Computed values

* Ta3NbMo2C2N4 in P3m1: r2SCAN heat of formation -0.89 eV/atom
* monoclinic Pb2In2S5 in C2/m, No. 12: r2SCAN heat of formation -0.69 eV/atom
* triclinic WO3 in P-1: r2SCANh heat of formation -2.27 eV/atom; vs expt.: formation enthalpy = -843 kJ/mol (triclinic)
* La3ThP4 in Pm-3m: r2SCAN heat of formation -1.82 eV/atom
* orthorhombic K2Pt2Ge in Immm, No. 71: r2SCAN heat of formation -0.37 eV/atom
* hexagonal Ge7Si in P63mc, No. 186: r2SCANh heat of formation 0.02 eV/atom
* orthorhombic Zr6NbN8 in Cmmm, No. 65: r2SCAN heat of formation -1.77 eV/atom
* Ni11BeGe4 in I41/amd: r2SCAN heat of formation -0.25 eV/atom
* ScWC2 in P63/mmc: r2SCAN heat of formation -0.46 eV/atom
* Cs3TaO4 in P63mc: PBE0 heat of formation -2.27 eV/atom
* hexagonal WAl2C2 in P63/mmc, No. 194: HSE06 heat of formation 0.01 eV/atom
* monoclinic LuZnF5 in C2/c, No. 15: r2SCAN heat of formation -3.50 eV/atom
* orthorhombic Be4SiO6 in C222, No. 21: r2SCAN heat of formation -2.91 eV/atom
* cubic CoAsTe in P213, No. 198: r2SCAN heat of formation -0.19 eV/atom
* orthorhombic K3NaMg2Si2O8 in Pca21, No. 29: r2SCAN+rVV10 heat of formation -2.70 eV/atom
* trigonal Be9Sn4Te13 in P3m1, No. 156: r2SCAN+rVV10 heat of formation -0.33 eV/atom
* orthorhombic Al3B8 in Cmmm, No. 65: r2SCAN heat of formation -0.01 eV/atom
* hexagonal LaNb3S6 in P6322, No. 182: r2SCAN+rVV10 heat of formation -1.67 eV/atom
* cubic ScZr3N in Pm-3m, No. 221: r2SCAN heat of formation -0.77 eV/atom
* MgPdCu2AgBi in Cm: r2SCAN heat of formation -0.09 eV/atom
* Cu2In2TeS3 in C2: HSE06 heat of formation -0.56 eV/atom
* Be4GeTe5 in P3m1: r2SCAN+rVV10 heat of formation -0.34 eV/atom
* trigonal Ni4B9N9Br8 in P3m1, No. 156: r2SCAN+rVV10 heat of formation -1.11 eV/atom
* hexagonal CoBeB in P-62m, No. 189: r2SCAN heat of formation -0.22 eV/atom